Ba₆InGaO₁₀ (I-42m, #121), -1.5% biaxial strain in the (001) plane
functional: DFT-r2SCAN
a-axis lattice constant: 7.135 Å
c-axis lattice parameter: 12.33 Å
density: 6.182 g/cm3
avg. NN distance rNN: 2.263 Å
smallest first-neighbour distance of indium: 2.026 Å
distance from In to its farthest first-shell neighbor: 2.026 Å